Computed values

the reaction Mo(CH3C(CH2)(CH3)N)((CH3)3CN)* → Mo((CH3)3CN)* + CH3C(CH2)(CH3)N* on Mo(110) by r2SCAN+rVV10//rev-vdW-DF2 (remark: the same calculation in rev-vdW-DF2 missed its lab check; a ligand is bound by another atom than usual; the saddle has no imaginary mode on a rigid slab; the barrier may be too low, as DFT didn't follow the whole path) -> energy barrier for the surface reaction from the adsorbed initial state 0.95 eV